r2SCAN with HSE06 band edges predicts that a beryllium substitutional on boron (Be$_{B}$) in K$_{2}$Zr(BO$_{3}$)$_{2}$ [R-3m] (remark: further charges may be stable) has a number of unpaired electrons (q = 0) of 1 and a number of unpaired electrons (q = -1) of 0.00.